Simulation summary

* reaction Ti(CH3NCH2)(N(CH3)2)3* → Ti(N(CH3)2)3* + CH3NCH2* on Si/Ti-terminated C54-TiSi2(131) (axes a < b < c): optB88-vdW//rev-vdW-DF2 (remark: this method puts whole depositions too far uphill) ΔrE for separately adsorbed species -1.25 eV
* amorphous Ta2O5 with 4.7 OH per nm², reaction O-H* + O-TiCl3* → (O)2TiCl2* + HCl (later ligand exchange; following O-H* + TiCl4 → O-TiCl3* + HCl; the grafted Ti is bonded to two O and one OH of the surface), 1.27 nm² cell: rev-vdW-DF2//r2SCAN+rVV10 (remark: not checked against measurements; may be largely strain; one patch of a glass that a learned potential made) ΔE to the non-interacting products (reaction energy) 0.52 eV, E_rxn, adsorbed final state, no desorption 0.29 eV, energy required to desorb the gaseous product 0.23 eV
* the reaction ZrF4* → ZrF3* + F* on Al-terminated D023-ZrAl3(110): RPBE//rev-vdW-DF2 (remark: this method puts whole depositions too far uphill) ΔrE for separately adsorbed species 0.52 eV
* reaction Ru(CH3NC(CH3)NCH2)(Me-amd)(CO)2* → Ru(Me-amd)(CO)2* + CH3NC(CH3)NCH2* on Al/Ru-terminated RuAl(110), Me-amd: N,N'-dimethylacetamidinate: r2SCAN+rVV10//rev-vdW-DF2 (remark: this method puts whole depositions too far uphill; the slab's lower magnetic state isn't used) ΔrE for separately adsorbed species -0.30 eV